[ωB97M-V//ωB97X-D3(BJ)] pre-reaction complex for MoO2Br2 + Si(OH)(OSiH3)3 → MoO(OSi(OSiH3)3)(OH)Br2 in the gas phase, singlet; second reactant: a molecular model of a lone silanol; surface modeled: silica (remark: not checked against measurements): ΔH_298 with respect to the isolated reactants = -42.3 kJ mol⁻¹
[r2SCAN] amorphous In-Ga-Zn-O (In:Ga:Zn = 1:3:2), O atom (bonded to 2 Ga and 1 Zn; 3.62 Å from the defect) at interstitial H (charge +1; as a hydroxyl; nearest metals Zn at 2.4 Å, Zn at 2.5 Å, Ga at 2.6 Å, Zn at 2.7 Å and In at 2.7 Å) (remark: not checked against measurements; a learned potential made the glass; without the cell's charged background, about 0.2 eV higher per unit of positive charge; with the core hole its sign may differ): ΔE_B(O 1s, initial state) with respect to the pristine-film O average = -0.32 eV, ΔE_B(O 1s, initial state) with respect to the same site in the defect-free cell = 0.00 eV
[r²SCAN-D4/SMD//B3LYP-D4] H2SO5-mediated oxidation of the silicon model compound Si(SiH3)3–H at the Si–H bond in aqueous solution, 1 mol dm⁻³ preassociated etchant, 3 further water molecules treated explicitly, oxidation in one elementary step (remark: this method missed its lab check; the change with temperature is unreliable; B3LYP-D4 and ωB97M-V disagree, so the saddle may be misplaced): per-bond log10 TST rate (rate in s⁻¹) for 1 M preassociated etchant at T = 80 °C = 0.3, per-bond log10 TST rate (rate in s⁻¹) for 1 M preassociated etchant at T = 130 °C = 0.8
[ωB97X-D3(BJ)] gaseous AuI2⁺, triplet, cation of: gold diiodide (remark: a ground state's spin is unsure): ω_1 (harmonic, 4 modes in ascending order) = 43 1/cm, ω_2 (harmonic, 4 modes in ascending order) = 44 1/cm, ω_3 (harmonic, 4 modes in ascending order) = 155 1/cm, ω_4 (harmonic, 4 modes in ascending order) = 213 1/cm
[PBE0-D3(BJ)//ωB97X-D3(BJ)] gaseous ScF, name: scandium monofluoride (remark: not checked against measurements): vertical electron affinity = 0.84 eV, adiabatic electron affinity (EA_a) = 0.89 eV, first VDE of the corresponding monoanion = 1.01 eV
[r²SCAN + defect scattering theory] TiSi2 [No. 70], titanium vacancy (VTi), lattice parameters ordered a < b < c (remark: not checked against measurements): direction-averaged residual resistivity per atomic percent in the dilute limit = 33.2 μΩ cm per at.%, dρ_0,a/dc (c → 0) = 33.0 μΩ cm per at.%, dρ_0,b/dc (c → 0) = 30.4 μΩ cm per at.%, specific residual resistivity along the c axis (dilute limit) = 36.2 μΩ cm per at.%
[ωB97X-D3(BJ)] gaseous SiH3(hfac)⁻, doublet, anion of: (hexafluoroacetylacetonato)silane: min. Si-H distance (centre to ligand) = 1.500 Å, largest Si–H separation between centre and ligand = 1.534 Å, min. Si-O distance (centre to ligand) = 1.737 Å, largest Si–O separation between centre and ligand = 1.907 Å, smallest H–Si–H bond angle = 95 degrees, largest H–Si–H bond angle = 118 degrees
[rev-vdW-DF2] the reaction BH2F* → BHF* + H* on Ru(0001) (remark: this method missed its lab check; a bond is so stretched that an adsorbate may be little more than its pieces; a reactant or product has no intact minimum): forward activation barrier from the adsorbed reactant = 0.09 eV
[scalar-relativistic Hartree-Fock] an isolated pair of neutral Au and Pb atoms, lowest electronic state found, spin-unrestricted (remark: unlike r2SCAN's): 2M_S at R = 1.6 Å = 3
[HSE06 ΔSCF on r²SCAN+rVV10 geometries] a-SiO2 (4.1 Si-CH3/nm²), O atom (in C3H6O; bonded to C, and to Si of the surface) of reacted acetone (turned into C4H9O (with CH3 from the slab, on Si)), adsorption density 0.69 nm⁻² (remark: its lab check passed, but had no case like this; one small patch, and a learned potential made the glass; other products may be lower): O 1s core-electron binding energy (CEBE) from the adsorbate-free substrate's vacuum level on a scale anchored to one measured line = 536.97 eV, O 1s binding energy shift relative to the substrate peak = -0.30 eV
[rev-vdW-DF2] an adlayer of atomic N on Co/Si-terminated CoSi2(110), 1.21 nm² cell (remark: not checked against measurements; the surface itself rearranges; may be far too high, as forms that rebuild the surface were set aside): average formation energy per adsorbate with respect to N2 gas, 14.0 adsorbates/nm² = -0.51 eV, average formation energy per adsorbate with respect to N2 gas, 14.8 adsorbates/nm² = -0.50 eV
[r²SCAN-D4//ωB97X-D3(BJ)] gas-phase DEA channel SiH2(SH) + e⁻ → SiH2⁻ + SH (remark: not checked against measurements): 0 K thermochemical limit for the reaction = 1.79 eV
[r²SCAN with HSE06 band edges] InN, tungsten interstitial (W_{i}), chemical potentials referenced to the elemental phases (remark: an unsure finite-size correction; a lower state may be missing; the guest may have taken a host atom's site; not checked against measurements): formation energy ΔE_f with the Fermi level at the center of the bandgap = 0.94 eV, preferred defect charge q with the electron chemical potential at mid-gap = 6 e
[PBEsol ΔSCF on r²SCAN+rVV10 geometries] GaN(0001) with 3/4 ML of F (1 ML = one per top-layer Ga atom), surface N atom (bonded to 4 Ga; 2.3 Å below the surface's top heavy atom; one of 7 alike) (remark: its lab check passed, but had no case like this; the slab has an unscreened polarization field): N 1s binding energy (referenced to the vacuum level, calibrated to one measured line) = 404.38 eV
[r2SCAN] amorphous InGaZnO4 (cooled at 270 K/ps), In atom (with a share of the trapped electrons; neighbours O at 2.15, 2.20, 2.20 and 2.24 Å; nearest metal Zn at 2.83 Å; 1.75 Å from the defect) at an O vacancy (charge 0; the missing O was bonded to 1 In and 2 Zn; nearest metals Zn at 1.4 Å, In at 1.7 Å, Zn at 1.8 Å, In at 3.2 Å and Zn at 3.5 Å) (remark: a learned potential made the glass; the structure isn't a minimum in HSE06): n_s(defect) − n_s(no defect) within the same atom's sphere = 0.08
[r²SCAN ΔSCF on r²SCAN+rVV10 geometries] HfO2(-111) (monoclinic, hydroxylated, 2.3 terminal OH nm⁻² + 2.3 bridging OH nm⁻²), surface Hf atom (bonded to 6 O, and to N of the adsorbate; 1.8 Å below the adsorbate-free surface's top heavy atom) beside intact adsorbed benzotriazole, adsorption density 0.76 nm⁻² (remark: its lab check passed, but had no case like this; its calibration, in a metal, may not carry over; less sure for a transition metal in a compound): Hf 4f7/2 core-electron binding energy (CEBE) from the adsorbate-free substrate's vacuum level on a scale anchored to one measured line = 21.43 eV